formula & system & functional & remark & result \\
\hline
non-crystalline In–Ga–Zn oxide with [In]:[Ga]:[Zn] = 1:4:1 & Ga atom (bonded to 5 O; 1.97 Å from the defect) at an O vacancy (charge +2; the missing O was bonded to 1 In, 1 Ga and 1 Zn; nearest metals Ga at 2.0 Å, Zn at 2.3 Å, In at 2.8 Å, Ga at 3.1 Å and Zn at 3.1 Å) & HSE06 on r2SCAN geometries & such values missed their lab check; a learned potential made the glass; includes a lasting rearrangement of the glass & ⁷¹Ga QCC (C_Q) 22.6 MHz \\
V_Ge near the Al$_2$O$_3$/Ge(001) interface & interface 1: upper (001) face of Ge next to Al$_2$O$_3$, distance into Ge: 4.7 Å, site coordination: 4 Ge & DFT-HSE06 & one site in one model; includes a wider rearrangement of the stack; not converged with the cell's size; this method missed its lab check & effective electron correlation energy, U_eff, of the defect in charge state -3 0.32 eV \\